Formula & Space group & System & Functional & Remark & Result \\
\hline
hexagonal Ba$_{2}$SrCl$_{6}$ & P$\bar{6}$2m, No. 189 & Se$_{Cl}$ (12-fold site), 1 in 36 & DD-RSH-CAM & - & calculated E$_{LUMO}$ − E$_{HOMO}$ 3.410 eV; total magnetic moment per cell 1 μB \\
monoclinic HfSn$_{3}$S$_{8}$ & Pm, No. 6 & Sb$_{Sn}$ (site 2 of 3), 1 in 6 & HSE06+D3(BJ) & - & calculated E$_{LUMO}$ − E$_{HOMO}$ 0.000 eV \\
trigonal InGaAlSb$_{3}$ & P3m1, No. 156 & Pb$_{In}$ (site 1 of 2), 1 in 6 & optB88-vdW & - & calculated E$_{LUMO}$ − E$_{HOMO}$ 0.000 eV \\
cubic Nb$_{3}$Al$_{2}$C & P4$_{1}$32, No. 213 & Sc$_{Nb}$, 1 in 12 & revTPSS & - & calculated E$_{LUMO}$ − E$_{HOMO}$ 0.000 eV \\
rhombohedral CdIn$_{4}$As$_{4}$Se & R3m, No. 160 & Ge$_{As}$ (site 1 of 4), 1 in 16 & DFT-LDA & - & calculated E$_{LUMO}$ − E$_{HOMO}$ 0.000 eV \\
hexagonal Mo$_{2}$STe$_{3}$ & P$\bar{6}$m2, No. 187 & neutral Mo$_{Te}$ (site 3 of 3), 36-atom cell & r²SCAN+rVV10 & doubtful: the moment doesn't fit the electron count, so bands are partly filled on this k-mesh & calculated E$_{LUMO}$ − E$_{HOMO}$ 0.000 eV \\
rhombohedral In$_{6}$GaP$_{3}$As$_{4}$ & R3m, No. 160 & Ge$_{In}$ (site 3 of 6), 5.56% Ge & HSE & - & calculated E$_{LUMO}$ − E$_{HOMO}$ 0.000 eV \\
CuSnBiSe3 & P21/m & neutral Sn vacancy, 24-atom cell & r²SCAN+rVV10 & - & calculated E$_{LUMO}$ − E$_{HOMO}$ 0.000 eV \\
orthorhombic Ge$_{2}$Si & C222$_{1}$, No. 20 & neutral V$_{Ge}$ (site 1 of 3), 24-atom cell & r²SCAN & - & calculated E$_{LUMO}$ − E$_{HOMO}$ 0.000 eV \\
Cd3SSeTe & P63mc & P substituting for S, 1 in 6 & HSE & - & calculated E$_{LUMO}$ − E$_{HOMO}$ 0.000 eV \\
hexagonal tricesium arsenide & P6$_{3}$cm, No. 185 & S$_{As}$, 1 in 6 & r²SCAN & - & calculated E$_{LUMO}$ − E$_{HOMO}$ 0.000 eV \\
monoclinic Mg$_{2}$CdHg$_{4}$Te$_{7}$ & Cm, No. 8 & - & DFT-LDA & - & calculated E$_{LUMO}$ − E$_{HOMO}$ 0.000 eV \\
stannite-type Cu$_{2}$HgSnSe$_{4}$ & - & - & r²SCAN+SOC & - & calculated E$_{LUMO}$ − E$_{HOMO}$ 0.000 eV \\
Ga2AlAsSb2 & C222 & Sn substituting for As, 12.5% Sn & rVV10 & - & calculated E$_{LUMO}$ − E$_{HOMO}$ 0.000 eV \\
triclinic Hg$_{13}$Bi$_{2}$Se$_{9}$Te$_{6}$ & P1, No. 1 & close pair & HSE & - & calculated E$_{LUMO}$ − E$_{HOMO}$ 0.051 eV \\
monoclinic CdZn$_{3}$O$_{4}$ & P2$_{1}$, No. 4 & neutral Cd$_{i}$, 32-atom cell & HSE & - & calculated E$_{LUMO}$ − E$_{HOMO}$ 0.869 eV \\
Pb2Se5 & P1 & - & DFT-LDA & - & calculated E$_{LUMO}$ − E$_{HOMO}$ 0.000 eV \\
monoclinic CdGePAs & C2, No. 5 & Sb$_{Ge}$, 1 in 10 & DFT-LDA & - & calculated E$_{LUMO}$ − E$_{HOMO}$ 0.000 eV \\
cubic BaSrPt & F$\bar{4}$3m, No. 216 & Pd$_{Pt}$, 1 in 8 & r²SCAN & - & calculated E$_{LUMO}$ − E$_{HOMO}$ 0.000 eV \\
Cu2ZnSnS4 & I-4 & Ir substituting for Sn, 1 in 4 & optB88-vdW & - & calculated E$_{LUMO}$ − E$_{HOMO}$ 0.000 eV \\
Ge2As2Te5 & P-3m1 & Pt substituting for Te (next to 3 As), 20% Pt & SOGGA11 & - & calculated E$_{LUMO}$ − E$_{HOMO}$ 0.000 eV \\
ilmenite-type zinc tin trioxide & - & Se$_{Zn}$, 1 in 8 & r²SCAN0 & - & calculated E$_{LUMO}$ − E$_{HOMO}$ 2.691 eV \\
trirutile zinc tantalate & - & Ca$_{Ta}$, 1 in 8 & M06 & - & calculated E$_{LUMO}$ − E$_{HOMO}$ 0.000 eV \\
tetragonal Si$_{5}$C$_{3}$ & I$\bar{4}$2m, No. 121 & - & PBEsol+D3(BJ) & - & calculated E$_{LUMO}$ − E$_{HOMO}$ 0.140 eV \\